First-principles data

Formula & Space group & Case & Theory & Remark & Result \\
\hline
monoclinic hafnium dioxide & - & Sn$_\text{Hf}$–O$_\text{i}$, charge 0, at a 3-fold site of O, C1 symmetry, local vibrational mode: the only one, mainly a stretch of O-O & HSE06 at r2SCAN's lattice & its lab check passed, but had no case like this & harmonic wavenumber 994 cm-1 \\
low quartz (silicon(IV) oxide) & - & C$_\text{Si}$–O$_\text{i}$, charge +1, C1 symmetry, local vibrational mode: the 2nd highest of 2 & HSE06 at r2SCAN's lattice & its lab check passed, but had no case like this & harmonic wavenumber 1533 cm-1 \\
β-Si$_{3}$N$_{4}$(0001) (NH$_{2}$: 6.0 nm⁻², NH: 6.0 nm⁻²) & - & band of the rock of CH3 bonded to Si (mixed with the antisymmetric Si-C stretch of CH3 bonded to Si; the 4th highest in wavenumber of 4 such; one mode per cell) at the reacting site after the step N-H* + SiMe3(NMe2) → N-SiMe2(NMe2)* + CH4, slab model with a cell area of 1.5 nm² & DFT (PBEsol) & such values missed their lab check in r2SCAN+rVV10; the product may have lower forms & harmonic wavenumber 652 cm-1 \\
Ge(110) surface with all other sites capped by H & - & band of the umbrella of SiH3 bonded to Si (one mode per cell) at the reacting site after the step Si2H6(g) → Si2H5* + H* (at two bonded surface atoms (bare Ge and bare Ge)), slab model with a cell area of 1.4 nm² & rev-vdW-DF2 & the product may have lower forms & harmonic wavenumber 834 cm-1 \\
diamond cubic elemental silicon & - & Bi$_\text{Si}$–H$_\text{i}$, charge 0, C3v symmetry, local vibrational mode: the 2nd highest of 2, a bend or wag of H across its bond to Si, 2-fold degenerate & RPBE at r2SCAN's lattice & - & harmonic wavenumber (64-site cell, one k-point) 774 cm-1 \\
4H-carborundum & P6$_{3}$mc & V$_\text{Si}$–H$_\text{i}$, 4H polytype, charge -1, C3v symmetry, local vibrational mode: the highest of 3, mainly a stretch of C-H & RPBE at r2SCAN's lattice & the ground state's spin is unsure & harmonic wavenumber 2980 cm-1 \\
HfZrO4 & Pc & interstitial H, polar orthorhombic phase, Hf and Zr in alternate (001) planes, charge -1, C1 symmetry, local vibrational mode: the 2nd highest of 3 & PBEsol at r2SCAN's lattice & - & harmonic wavenumber (96-site cell, one k-point) 1272 cm-1 \\
gaseous PtF2⁻ & - & doublet, anion of: platinum difluoride & ωB97X-D3(BJ) & - & harmonic wavenumber (mode 1 of 4 in ascending order) 132 cm-1; harmonic wavenumber (mode 2 of 4 in ascending order) 136 cm-1; harmonic wavenumber (mode 3 of 4 in ascending order) 534 cm-1; harmonic wavenumber (mode 4 of 4 in ascending order) 557 cm-1 \\
bixbyite In2O3 & Ia-3 & P on In's site, charge +2, C2 symmetry, local vibrational mode: the 2nd highest of 4 & PBEsol at r2SCAN's lattice & its lab check passed, but had no case like this & harmonic wavenumber 863 cm-1 \\
gaseous CuCl(OH)⁻ & - & singlet, anion of: chloro(hydroxo)copper & ωB97X-D3(BJ) & - & harmonic wavenumber (mode 1 of 6 in ascending order) 138 cm-1; harmonic wavenumber (mode 2 of 6 in ascending order) 142 cm-1; harmonic wavenumber (mode 3 of 6 in ascending order) 322 cm-1; harmonic wavenumber (mode 4 of 6 in ascending order) 554 cm-1; harmonic wavenumber (mode 5 of 6 in ascending order) 680 cm-1; harmonic wavenumber (mode 6 of 6 in ascending order) 3878 cm-1 \\
hydroxylated MgO(111), with 13.1 bridging OH per nm² & - & band of the bend of OH bonded to three Mg (6 modes per cell) at the reacting site after the step O-H* + MoO2Cl2 → O-MoO2Cl* + HCl, slab model with a cell area of 0.9 nm² & r2SCAN+rVV10 & such values missed their lab check in r2SCAN+rVV10; the product may have lower forms; less sure, as it couples to atoms that were held & harmonic wavenumber (intensity-weighted mean) 697 cm-1; harmonic wavenumber with D in place of H 534 cm-1 \\
gaseous RuO2H⁺ & - & triplet, rearranged, cation of: hydridodioxoruthenium & ωB97X-D3(BJ) & - & harmonic wavenumber (mode 1 of 6 in ascending order) 160 cm-1; harmonic wavenumber (mode 2 of 6 in ascending order) 417 cm-1; harmonic wavenumber (mode 3 of 6 in ascending order) 762 cm-1; harmonic wavenumber (mode 4 of 6 in ascending order) 800 cm-1; harmonic wavenumber (mode 5 of 6 in ascending order) 1091 cm-1; harmonic wavenumber (mode 6 of 6 in ascending order) 3751 cm-1 \\
AlN(10$\bar{1}$0) with all Al on-top sites singly occupied by NH$_{2}$ and all N on-top sites by H & - & band of the rock of CH3 bonded to C (mixed with the C-C stretch of CH3 bonded to C; N-C stretch of CH2 bonded to C and N; the 2nd highest in wavenumber of 3 such; 3 modes per cell) at the reacting site after the step N-H* + Hf(NEtMe)4 → N-Hf(NEtMe)3* + HNEtMe, slab model with a cell area of 0.9 nm² & DFT (PBEsol) & the product may have lower forms & harmonic wavenumber (intensity-weighted mean) 868 cm-1 \\
gaseous FeI2 & - & name: iron diiodide & ωB97X-D3(BJ) & - & harmonic wavenumber (mode 1 of 4 in ascending order) 53 cm-1; harmonic wavenumber (mode 2 of 4 in ascending order) 55 cm-1; harmonic wavenumber (mode 3 of 4 in ascending order) 160 cm-1; harmonic wavenumber (mode 4 of 4 in ascending order) 365 cm-1 \\
2H-molybdenum(IV) sulfide & P6$_{3}$/mmc & N$_\text{S}$–Nb$_\text{Mo}$, 2H polytype, at the measured lattice, charge 0, Cs symmetry, local vibrational mode: the 4th highest of 4, mostly of atoms other than the defect's N, in a phonon gap & DFT (r2SCAN) & its lab check passed, but had no case like this & harmonic wavenumber 259 cm-1; harmonic wavenumber (¹⁵N in place of ¹⁴N at the defect's N) 259 cm-1 \\